delafossite YCuO2 (space group R-3m) | DFT (r2SCAN) | density 5.00 g/cm³ | energy above competing phases 21 meV/atom | cohesive energy 6.02 eV/atom
CaSn(BO3)2 (space group R-3) | r²SCAN+U | bulk modulus 129 GPa
Ga8As7N (space group F-43m) | hybrid DFT (HSE06) | net moment 0.00 μB per atom
Ag2CO3 (space group P21/m), (10-1) surface | DFT (r2SCAN) | surface energy 0.19 J/m²